Calculations on SrGa₂Si (Cmcm) with linear response in PBEsol yield a λe-ph of 0.40.
With r2SCAN, we obtain for RaBa₃N (Pmma) (spin-unpolarized) a volume per atom of 53.3 Å^3/atom.
With r2SCAN, we obtain for Li2YIn (Fm-3m) a minimum over directions of the r2SCAN phonon-limited resistivity ρ at 300 K of 48.94 μΩ·cm, a ρ_max/ρ_min over crystal directions in r2SCAN of 1, a ρph(77 K) from Ziman's formula with r2SCAN of 8.66 μΩ·cm, a phonon-limited temperature coefficient of resistivity α (r2SCAN, 300 K) of 0.37 % per K, a Drude momentum relaxation time at T = 300 K calculated with r²SCAN of 22.6 fs and a plasma energy ħω_p (r2SCAN) of 2.10 eV.
With r²SCAN+rVV10, we obtain for tetragonal perovskite TiSnO₃ a DOS effective mass of electrons mde of 3.53 mₑ, a minimum directional electron effective mass of 0.83 mₑ, a splitting between the lowest and next conduction bands at the conduction band minimum of 2.13 eV, a DOS effective mass md* for holes of 0.97 mₑ, a minimum eigenvalue of the hole effective-mass tensor of 0.40 mₑ and a highest hole effective mass in any crystal direction of 1.24 mₑ.
Calculations on cotunnite (PbCl₂) with r²SCAN+rVV10 yield a density of 5.89 g/cm³ and an E_coh per atom of 3.36 eV per atom. In experiments on PbCl2 (Pnma), the density is 5.85 g/cm³ (293 K) and the cohesive energy is 2.7 eV per atom.
With r²SCAN+rVV10, averaged at 300 K, we obtain for In₃P₂SI (Pmn2₁) a ⟨mh*⟩ of 0.91 mₑ.
With derived from a calculation of effective masses (r²SCAN on HSE06+D3's structure, without spin-orbit coupling), we obtain for Y₂Br₂Cl (C2/m) a limited electron density-of-states effective mass (r2SCAN) of 1.95 mₑ.
Calculations on Ge2SeS (Pmc21) with HSE06 yield a total magnetic moment per atom of 0.00 μB/atom.
With r²SCAN+rVV10, we obtain for PI3 (P63) a total magnetic moment per atom of 0.00 μB/atom.
Calculations on BeB₂C₂ (Pbcm) with r2SCAN yield a density of 2.32 g/cm³, an E_coh per atom of 6.40 eV per atom and a DOS at the Fermi level of 0.02 per eV per atom.
Calculations on Li₂SrSnS₄ (I4̄2m) with r2SCAN yield a total magnetic moment per atom of 0.00 μB/atom.
Calculations on NbMoO5Cl (Pm) with r2SCAN yield a clamped-ion dielectric permittivity ε(∞) of 4.37.
With r2SCAN, we obtain for RbNaNb₂O₆ (P4mm) a volume per atom of 14.3 Å^3/atom.
With r2SCAN, we obtain for PtS (P42/mmc) (remark: without LO-TO splitting) a highest Γ-point phonon frequency of 474 cm-1.
Calculations on CrRh₂Zn (Fm3̄m) with PBE yield a formation enthalpy of -0.23 eV per atom.
With r²SCAN+D4, we obtain for BiTeCl (P6₃mc) a volume per atom of 33.5 Å^3/atom.
With a learned potential, harmonic, on a structure that the potential relaxed and DFT didn't, we obtain for KNa3Be2F8 (P-3) a lowest zone-center optical phonon frequency (MLIP, imaginary shown as negative) of 53 cm-1, a highest zone-centre mode wavenumber from an ML force field neglecting LO/TO splitting of 953 cm-1, a lowest vibrational wavenumber among modes that double the unit cell (machine-learned force field, negative when imaginary) of -20 cm-1, an imaginary soft-mode frequency from an ML potential (most negative value, 0 if none) of -20 cm-1 and a highest phonon frequency from a machine-learned interatomic potential of 1000 cm-1.
Calculations on RhSn4 (P3121) with r2SCAN yield a total magnetic moment per atom of 0.00 μB/atom.
Calculations on RbK₇ZnSn (P3m1) with r2SCAN yield a density of 1.41 g/cm³, a decomposition energy (negative if stable) of 33 meV per atom, an E_coh per atom of 1.21 eV per atom and a DOS at the Fermi level of 0.60 per eV per atom.
With Boltzmann equation in r²SCAN+rVV10, we obtain for Tl₂Cu₂TiTe₄ (C222) (temperature: 300) a mean phonon thermal conductivity κph at 300 K calculated using r2SCAN with van der Waals corrections of 0.38 W m⁻¹ K⁻¹.
With optB86b-vdW, we obtain for MgGa₂As₂Se₄ (P3̄m1) a volume per atom of 24.6 Å^3/atom.
With r²SCAN+rVV10, we obtain for La₂Te (I4/mmm) a total magnetic moment per atom of 0.00 μB/atom.
Calculations on Ba₂AgF₇ (C2/m) with r²SCAN+rVV10 yield a formation enthalpy of -2.99 eV per atom.
Calculations on Mo2TcAl2Si4 (C222) with PBEsol yield a volume per atom of 13.5 Å^3/atom.
Calculations on TlBeF₃ (Cmc2₁) with r2SCAN yield a static dielectric constant κ of 11.0.
Calculations on TiOCl₂ (Immm) with an independent-particle absorption spectrum (r²SCAN+D4, shifted to HSE06's gap) yield an IPA optical dielectric constant of 4.84, a long-wavelength birefringence in the independent-particle approximation of 0.399, an independent-particle refractive index in the long-wavelength limit of 2.20, an Abbe value of 11.3 and a theoretical absorption onset relative to the band gap of 0.24 eV.
With PET-OMAD, we obtain for CaHgSi (P-62m) an isochore slope dP/dT at 300 K computed with a machine-learned force field of 3.24 MPa/K.
With r2SCAN, we obtain for GaAlV₂O₈ (P2) a volume per atom of 9.4 Å^3/atom.
With GW (G0W0@r²SCAN), we obtain for InGeTe₃ (R3̄) (start: r²SCAN) a theoretical Eg of 1.25 eV.
Calculations on ZnMoO₄·H₂O (P1̄) with PBEsol yield a theoretical Eg of 3.47 eV.
With r2SCAN, we obtain for LaLuAu₄Cd₂ (P4/mmm) a total magnetic moment per atom of 0.00 μB/atom.
Calculations on Ti₂Pd₂In (P4/mbm) with r2SCAN (remark: the magnetic order is undecided) yield a Fermi-level spin polarization magnitude of 28 %.